{"compound": "BIT", "space_group": "Pc, no. 7", "system": "point defect H_i, at the chemical potential limit most favorable to the defect", "method": "r2SCAN with HSE06 band edges", "remark": "further charges may be stable", "E_form at the VBM (q = +1) [eV]": -1.49, "E_form at the VBM (q = -1) [eV]": 4.96}
{"compound": "ZnSnSbAs", "space_group": "Cc, no. 9", "system": "point defect V_Sb, at the chemical potential limit most favorable to the defect", "method": "r2SCAN+rVV10 with HSE06 band edges", "E_form at the VBM (q = +1) [eV]": 1.75, "E_form at the VBM (q = 0) [eV]": 1.60, "E_form at the VBM (q = -1) [eV]": 1.73}
{"compound": "AgC3N2H6S", "space_group": "P-1, no. 2", "system": "point defect P_N, 2i site at (0.24, 0.68, 0.69), in equilibrium with the host's decomposition products", "method": "r2SCAN+rVV10 with HSE06 band edges", "remark": "further charges may be stable", "E_form at the VBM (q = 0) [eV]": 2.17}
{"compound": "Ba3Si2B6O16", "space_group": "P-1", "system": "Be on B's site, site 2i at 0.32 0.76 0.3, in the growth that favours it most", "method": "r2SCAN with HSE06 band edges", "E_form at the VBM (q = +1) [eV]": 1.70, "E_form at the VBM (q = 0) [eV]": 1.60, "E_form at the VBM (q = -1) [eV]": 2.81}